First-principles data

transition-state theory on r2SCAN+rVV10 predicts that the reaction Hf(NEtMe)4 → HfC12H32N4(H)* (in which the surface's O-H bond parts, with what it took from the surface in brackets; Hf(NEtMe)4 = tetrakis(ethylmethylamido)hafnium) at a full inhibitor layer of trimethoxy(propyl)silane (bound by Si(nPr)(OMe)3 + H* → SiC5H13O2* + CH4O; 2.5 per nm²), less one molecule per cell, on amorphous HfO2 with 6.7 OH per nm² (1.19 nm² cell, gas at 10 Pa) (remark: not checked against measurements; crowded by its periodic images; one patch of a glass that a learned potential made; the product can fall back, so it assumes a further step that takes 1 s; with estimated vibrations) has a log10 of the site-normalized net reaction rate in s⁻¹ at 150 °C, with competing channels neglected of -9.9, a log10 of the site-normalized net reaction rate in s⁻¹ at 250 °C, with competing channels neglected of -11.5 and a log10 of the site-normalized net reaction rate in s⁻¹ at 350 °C, with competing channels neglected of -12.6. transition-state theory on rev-vdW-DF2//r2SCAN+rVV10 gives the reaction MoO2Br* + H2 → MoHOBr(OH)* on O-terminated TiN(111) (a complete O layer on the sites of the next N layer, H on a third of the O) carrying the product of O-H* + MoO2Br2 → O-MoO2Br* + HBr (lateral cell area 0.93 nm², under 10 Pa of gas) (remark: not checked against measurements; a higher saddle may lie on the way; other bonds change too; the product can fall back, so it assumes a further step that takes 1 s; the reference surface relaxed to a lower form) a log10 of the site-normalized net reaction rate in s⁻¹ at 150 °C, with competing channels neglected of -14.5, a log10 of the site-normalized net reaction rate in s⁻¹ at 250 °C, with competing channels neglected of -13.8, a log10 of the site-normalized net reaction rate in s⁻¹ at 350 °C, with competing channels neglected of -13.3 and a log10 of the site-normalized net reaction rate in s⁻¹ at 450 °C, with competing channels neglected of -12.9. transition-state theory on r2SCAN+rVV10 predicts that the reaction [C8H17O3P]H* + Hf(NMe2)4 → [C8H17O3P]Hf(NMe2)3* + HNMe2 (Hf(NMe2)4 = tetrakis(dimethylamido)hafnium) at a full inhibitor layer of octylphosphonic acid (bound by OctPO3H2 → PC8H18O3* + ½ H2; 5.4 per nm²) on bare Cu(111) surface (lateral cell area 1.48 nm², under 10 Pa of gas) (remark: not checked against measurements; from a constrained structure, not a true saddle; the final products' energy is unknown; with estimated vibrations) has a log10 of the site-normalized net reaction rate in s⁻¹ at 150 °C, with competing channels neglected of -109.8, a log10 of the site-normalized net reaction rate in s⁻¹ at 250 °C, with competing channels neglected of -89.9 and a log10 of the site-normalized net reaction rate in s⁻¹ at 350 °C, with competing channels neglected of -76.3.